[GLLB-SC] Na₂PdO₂ (Immm): computed energy gap at the GLLB-SC level = 2.63 eV